Calculated properties

PBEsol predicts that ordered Zr0.25Ti0.75MoSi2 (space group #5) (-2.25% uniaxial strain along [100], other dimensions held) has a DOS within ~0.4 eV of EF of 0.595 states/eV per atom, an energy relative to the unstrained structure of 4.953 meV atom⁻¹ and a tension-positive uniaxial stress of -4.454 GPa.

PBEsol gives ordered Zr0.5Ti0.5N (space group #123) a B0 of 277 GPa.

PET-OMAD-S (machine-learned potential) gives ordered Ga0.5Al0.5As0.5Sb0.5 (space group #156) (+0.8% uniaxial strain along [0001]) (remark: without LO-TO splitting) an ω_max(Γ) of 318 1/cm.

PET-OMat-S (machine-learned potential) gives Ta2NbN3 (space group Pmc21) a formation enthalpy of -1.1 eV per atom.

PBEsol predicts that Sr2HfRuO6 (space group C2/m) (+4.5% biaxial strain in the (001) plane) has an atomic volume of 13 Å3/atom.

PBE+D3(BJ) predicts that petedunnite (CaZnSi2O6) (space group C2/c) has a formation enthalpy of -2.8 eV per atom.

MACE-MPA-0 (machine-learned potential) predicts that K3Ta2NbO9 (space group P4/mmm) has an elastic constant C44 of 89.95 GPa.

PBE gives L10 AuAg (space group P4/mmm) a lowest Γ-point phonon frequency excluding acoustic modes (imaginary reported as negative) of 89.45 1/cm.

rev-vdW-DF2 predicts that Ge2SbGaTe5 (space group #156) (at 1 GPa) has an a-axis length of 4.169 Å, a lattice parameter c of 16.53 Å, a crystallographic density Dx of 6.508 g/cm^3, a mean NN distance of 2.914 Å, a d_min(Ge–first shell) of 2.922 Å and a maximum first-shell Ge–neighbour separation r_max of 2.971 Å.

PBEsol predicts that NbRbF3 (space group #221) (at 8 GPa) has a DOS within ~0.2 eV of EF of 1.061 states/eV per atom.

PBEsol predicts that BaSrSb4O12 (space group P2/m) (+0.75% uniaxial strain along [100]) has an average electron effective mass of 0.41 m0.

PET-OMat-S (machine-learned potential) predicts that RuNiSi2 (space group P4/mmm) (at 6 GPa) (remark: without LO-TO splitting) has an ω_max(Γ) of 452 1/cm.

PBE predicts that TaNb2Mn3B3 (space group Pmma) has an a-axis length of 10.59 Å, a length of lattice vector b of 3.110 Å and a lattice parameter c of 6.129 Å.

PBE gives CdPb3SSe3 (space group #160) a lowest Γ-point phonon frequency excluding acoustic modes (imaginary reported as negative) of 38.95 1/cm.

PBE gives InAs (+2.25% biaxial strain in the (110) plane) a crystallographic density Dx of 5.196 g/cm^3, a mean NN distance of 2.688 Å, a d_min(As–first shell) of 2.688 Å, a maximum first-shell As–neighbour separation r_max of 2.714 Å and an ε⊥ (normal to the (110) plane) of -1.396 %. In the lab, unstrained InAs (sphalerite, F-43m) shows a density of 5.66 g/cm³.

PBE predicts that CsCl-type PdMg (space group #221) (remark: doubtful) has an avg. Fermi velocity vF of 6.222 10⁵ m/s.

PBE+U gives Cs2CuV3F12 (space group C2/m) a formation enthalpy of -3.0 eV per atom.

GFN1-xTB (tight binding) predicts that CuAgCl2 (space group #156) (+2.4% biaxial strain in the (0001) plane) has an atomic volume of 24 Å3/atom.

r2SCAN predicts that Zr2LaKO6 (space group #38) has an average electron effective mass of 0.67 m0.

PBE0@PBE predicts that ordered AlAs0.5Sb0.5 (space group #160) (+0.8% biaxial strain in the (10-10) plane) has a theoretical band gap Eg of 1.6 eV.

LAK predicts that Pd has a DOS within ~0.2 eV of EF of 2.193 states/eV per atom, an avg. Fermi velocity vF of 2.591 10⁵ m/s, a G_VRH of 26.11 GPa, an E_Hill of 73.41 GPa, an elastic constant C11 of 145.1 GPa and an elastic constant C12 of 122.9 GPa. Measurements on it find a shear modulus of 43 GPa (polycrystal), a Young's modulus of 117 GPa (99.5% purity), a C11 of 227.1 GPa (fcc, 298 K) and a C12 of 176.1 GPa (fcc, 0 K).

PBE predicts that La2RuCuSb4 (space group P-4m2) (+0.5% biaxial strain in the (100) plane) has a DOS within ~0.2 eV of EF of 0.741 states/eV per atom, a spin polarisation in the vicinity of the Fermi level of 1.40 %, a max. atomic spin moment ms of 0.221 Bohr magnetons, an energy relative to the unstrained structure of 0.370 meV atom⁻¹ and an average in-plane stress (tensile positive) of 0.467 GPa.

r2SCAN gives Ta3Si5 (space group P4/mmm) a crystallographic density Dx of 9.501 g/cm^3, a mean NN distance of 2.721 Å, an a-axis length of 4.019 Å, a lattice parameter c of 7.393 Å and an average nearest-neighbor distance at the 12-coordinate Si site of 2.765 Å.

PBE gives ordered Mg0.5Cd0.5Se0.75Te0.25 (space group #156) (+3.6% biaxial strain in the (0001) plane) an atomic volume of 31 Å3/atom.